metal-ferroelectric-metal stack of (001)-oriented P4mm KNbO$_{3}$ and Au(001) electrodes at zero bias, NbO$_{2}$-bottom, KO-top film 16 cation planes thick, fcc Au electrodes in-plane matched to the film, abrupt single-domain, P toward the top electrode after spontaneous reversal from the opposite direction, plane numbering increasing along P | r2SCAN+rVV10 (remark: not checked against measurements) | mean cation Bader charge in cation plane 1: 2.76 e | mean cation Bader charge in cation plane 2: 0.84 e | mean cation Bader charge in cation plane 3: 2.84 e | mean cation Bader charge in cation plane 4: 0.84 e | mean cation Bader charge in cation plane 5: 2.84 e | mean cation Bader charge in cation plane 6: 0.84 e
a shorted capacitor of wurtzite Al0.67Sc0.33N (0001) between Ti-ended TiN(111) electrodes, 8 cation planes thick, ordered alloy with zigzag chains of the rarer cation, rock-salt TiN strained to fit the film, abrupt single-domain model, with Nb in place of the metal of the electrode's first plane at its top interface, polarized toward the top interface, planes counted from the interface that the polarization points away from | r2SCAN+rVV10 (remark: not checked against measurements; the electrode is strained by up to 5.6%) | mean cation Bader charge in cation plane 1: 2.14 e | mean cation Bader charge in cation plane 2: 2.23 e | mean cation Bader charge in cation plane 3: 2.23 e | mean cation Bader charge in cation plane 4: 2.23 e | mean cation Bader charge in cation plane 5: 2.23 e | mean cation Bader charge in cation plane 6: 2.23 e
wurtzite Al$_{0.86}$Sc$_{0.14}$N(0001) film sandwiched between two Al(111) electrodes under short-circuit boundary conditions, thickness 8 cation layers, zigzag-chain ordering of the minority cation, fcc-Al strained to the film's in-plane lattice, single domain, abrupt interfaces, P pointing from the first layer to the last | r2SCAN+rVV10 (remark: not checked against measurements; an electrode reconstructed) | mean cation Bader charge in cation plane 1: 2.32 e | mean cation Bader charge in cation plane 2: 2.32 e | mean cation Bader charge in cation plane 3: 2.32 e | mean cation Bader charge in cation plane 4: 2.32 e | mean cation Bader charge in cation plane 5: 2.32 e | mean cation Bader charge in cation plane 6: 2.32 e
metal-ferroelectric-metal stack of (001)-oriented P4mm BaTiO$_{3}$ and Cr(001) electrodes at zero bias, 17 cation planes thick, ending in BaO, bcc Cr strained to fit the film, started as one domain, polarity named as it started, planes counted from the interface that the polarization points away from | r2SCAN+rVV10 (remark: not checked against measurements; the film split into two opposed domains, so its polarization and field are only means) | mean cation Bader charge in cation plane 1: 1.44 e | mean cation Bader charge in cation plane 2: 2.19 e | mean cation Bader charge in cation plane 3: 1.56 e | mean cation Bader charge in cation plane 4: 2.24 e | mean cation Bader charge in cation plane 5: 1.56 e | mean cation Bader charge in cation plane 6: 2.26 e
O-terminated RuO$_{2}$(100) / ZrO$_{2}$ (001) (monoclinic, space group P21/c) / O-terminated RuO$_{2}$(100) capacitor with shorted electrodes, 8 cation planes thick, clamped to the polar phase's lattice, twofold axis a along the polar phase's long axis, rutile RuO2 strained to fit the film, abrupt single-domain model, planes counted from an interface, mean of both sides | r2SCAN+rVV10 (remark: not checked against measurements; an electrode reconstructed) | mean cation Bader charge in cation plane 1: 2.64 e | mean cation Bader charge in cation plane 2: 2.67 e | mean cation Bader charge in cation plane 3: 2.67 e | mean cation Bader charge in cation plane 4: 2.67 e
shorted metal-ferroelectric-metal structure of Pca2_1 Hf$_{0.5}$Zr$_{0.5}$O$_{2}$(001) with Ti-terminated TiN(111) as top and bottom electrodes, 8 cation planes thick, ordered alloy, rock-salt TiN strained to fit the film, abrupt single-domain model, polarization counted from cubic fluorite, with Y in place of all the outermost cations and 1/2 O removed for each outermost cation at its top interface, polarized away from the top interface, planes counted from the interface that the polarization points away from | r2SCAN+rVV10 (remark: not checked against measurements; the film became distorted at an interface) | mean cation Bader charge in cation plane 1: 2.05 e | mean cation Bader charge in cation plane 2: 2.65 e | mean cation Bader charge in cation plane 3: 2.67 e | mean cation Bader charge in cation plane 4: 2.67 e | mean cation Bader charge in cation plane 5: 2.67 e | mean cation Bader charge in cation plane 6: 2.65 e
a shorted capacitor of polar (Pca21) HfO2 (111) between Au(111) electrodes, 6 cation planes thick, fcc Au strained to fit the film, abrupt single-domain model, polarization counted from cubic fluorite, planes counted from the interface that the polarization points away from | r2SCAN+rVV10 (remark: not checked against measurements; the electrode is strained by up to 7.7%; an electrode reconstructed) | mean cation Bader charge in cation plane 1: 2.64 e | mean cation Bader charge in cation plane 2: 2.67 e | mean cation Bader charge in cation plane 3: 2.67 e | mean cation Bader charge in cation plane 4: 2.67 e | mean cation Bader charge in cation plane 5: 2.66 e | mean cation Bader charge in cation plane 6: 2.62 e
ferroelectric o-phase (Pca21) Hf$_{0.5}$Zr$_{0.5}$O$_{2}$ (001) layer between two grounded W (110) contacts, 8 cation planes thick, ordered alloy, bcc W strained to fit the film, single domain, polarization counted from cubic fluorite, with Ge in place of all the outermost cations at its top interface, polarized toward the top interface, planes counted from the interface that the polarization points away from | r2SCAN+rVV10 (remark: not checked against measurements; an interface reacted) | mean cation Bader charge in cation plane 1: 2.44 e | mean cation Bader charge in cation plane 2: 2.67 e | mean cation Bader charge in cation plane 3: 2.67 e | mean cation Bader charge in cation plane 4: 2.67 e | mean cation Bader charge in cation plane 5: 2.67 e | mean cation Bader charge in cation plane 6: 2.67 e
a shorted capacitor of wurtzite ZnO (0001) between Re(0001) electrodes, 8 cation planes thick, hcp Re strained to fit the film, single domain, planes counted from the interface that the polarization points away from | r2SCAN+rVV10 (remark: not checked against measurements; an interface reacted) | mean cation Bader charge in cation plane 1: 0.91 e | mean cation Bader charge in cation plane 2: 1.26 e | mean cation Bader charge in cation plane 3: 1.26 e | mean cation Bader charge in cation plane 4: 1.26 e | mean cation Bader charge in cation plane 5: 1.26 e | mean cation Bader charge in cation plane 6: 1.26 e
ferroelectric o-phase (Pca21) HfO$_{2}$ (111) layer between two grounded Ru (0001) contacts, 6 cation planes thick, hcp Ru strained to fit the film, abrupt single-domain model, polarization counted from cubic fluorite, with 1/2 O removed and 1/2 N added for each outermost cation at its top interface, polarized toward the top interface, planes counted from the interface that the polarization points away from | r2SCAN+rVV10 (remark: not checked against measurements) | mean cation Bader charge in cation plane 1: 2.57 e | mean cation Bader charge in cation plane 2: 2.66 e | mean cation Bader charge in cation plane 3: 2.66 e | mean cation Bader charge in cation plane 4: 2.66 e | mean cation Bader charge in cation plane 5: 2.66 e | mean cation Bader charge in cation plane 6: 2.46 e
ferroelectric orthorhombic (Pca2_1) Hf$_{0.5}$Zr$_{0.5}$O$_{2}$(111) sandwiched between short-circuited Ir(111) electrodes, 6 cation planes thick, ordered alloy, fcc Ir strained to fit the film, abrupt single-domain model, polarization counted from cubic fluorite, polarized from bottom to top, with one O vacancy just under cation plane 3 from the bottom (by its place in the cubic fluorite), on a site that is fourfold in the bulk, one per 45 Å², neutral cell, planes counted from the interface that the polarization points away from | r2SCAN+rVV10 (remark: not checked against measurements) | mean cation Bader charge in cation plane 1: 2.57 e | mean cation Bader charge in cation plane 2: 2.66 e | mean cation Bader charge in cation plane 3: 2.65 e | mean cation Bader charge in cation plane 4: 2.66 e | mean cation Bader charge in cation plane 5: 2.67 e | mean cation Bader charge in cation plane 6: 2.53 e
short-circuited oxide capacitor of tetragonal BaTiO$_{3}$ (001) (P4mm) on SrRuO$_{3}$(001) and under SrVO$_{3}$(001), both electrodes with SrO termination, 17 cation planes thick, ending in TiO2, cubic perovskite SrRuO3 and cubic perovskite SrVO3 strained to fit the film, abrupt single-domain model, polarized away from the top interface, reached by spontaneous reversal from the opposite polarity, planes counted from the interface that the polarization points away from | r2SCAN+rVV10 (remark: not checked against measurements) | mean cation Bader charge in cation plane 1: 2.30 e | mean cation Bader charge in cation plane 2: 1.56 e | mean cation Bader charge in cation plane 3: 2.29 e | mean cation Bader charge in cation plane 4: 1.56 e | mean cation Bader charge in cation plane 5: 2.29 e | mean cation Bader charge in cation plane 6: 1.56 e
shorted metal-ferroelectric-metal structure of Pca2_1 ZrO$_{2}$(001) with Ti-terminated TiN(111) as top and bottom electrodes, single-domain film with 10 cation layers, abrupt contacts to rock-salt TiN strained to the film's lattice, zero of polarization at cubic fluorite, first layer at the contact that the polarization points away from | r2SCAN+rVV10 (remark: not checked against measurements) | mean cation Bader charge in cation plane 1: 2.21 e | mean cation Bader charge in cation plane 2: 2.67 e | mean cation Bader charge in cation plane 3: 2.68 e | mean cation Bader charge in cation plane 4: 2.68 e | mean cation Bader charge in cation plane 5: 2.68 e | mean cation Bader charge in cation plane 6: 2.68 e
ferroelectric o-phase (Pca21) ZrO$_{2}$ (111) layer between two grounded Ru (0001) contacts, 6 cation planes thick, hcp Ru strained to fit the film, abrupt single-domain model, polarization counted from cubic fluorite, with 1/2 O removed and 1/2 N added for each outermost cation at its top interface, polarized away from the top interface, planes counted from the interface that the polarization points away from | r2SCAN+rVV10 (remark: not checked against measurements) | mean cation Bader charge in cation plane 1: 2.54 e | mean cation Bader charge in cation plane 2: 2.68 e | mean cation Bader charge in cation plane 3: 2.68 e | mean cation Bader charge in cation plane 4: 2.68 e | mean cation Bader charge in cation plane 5: 2.68 e | mean cation Bader charge in cation plane 6: 2.52 e
wurtzite Al$_{0.67}$Sc$_{0.33}$N(0001) film sandwiched between two Pt(111) electrodes under short-circuit boundary conditions, 8 cation planes thick, ordered alloy with zigzag chains of the rarer cation, fcc Pt strained to fit the film, abrupt single-domain model, polarized from bottom to top, with one N moved from the film's outermost layer into the electrode at the top interface, one per 55 Å², neutral cell, planes counted from the interface that the polarization points away from | r2SCAN+rVV10 (remark: not checked against measurements) | mean cation Bader charge in cation plane 1: 2.23 e | mean cation Bader charge in cation plane 2: 2.23 e | mean cation Bader charge in cation plane 3: 2.23 e | mean cation Bader charge in cation plane 4: 2.23 e | mean cation Bader charge in cation plane 5: 2.23 e | mean cation Bader charge in cation plane 6: 2.23 e
shorted metal-ferroelectric-metal structure of Pca2_1 Hf$_{0.5}$Zr$_{0.5}$O$_{2}$(001) with Ta-terminated TaN(111) as top and bottom electrodes, 8 cation planes thick, ordered alloy, rock-salt TaN strained to fit the film, abrupt single-domain model, polarization counted from cubic fluorite, with 1/2 O removed and 1/2 F added for each outermost cation at its top interface, polarized toward the top interface, planes counted from the interface that the polarization points away from | r2SCAN+rVV10 (remark: not checked against measurements; an electrode reconstructed) | mean cation Bader charge in cation plane 1: 2.32 e | mean cation Bader charge in cation plane 2: 2.66 e | mean cation Bader charge in cation plane 3: 2.67 e | mean cation Bader charge in cation plane 4: 2.67 e | mean cation Bader charge in cation plane 5: 2.67 e | mean cation Bader charge in cation plane 6: 2.67 e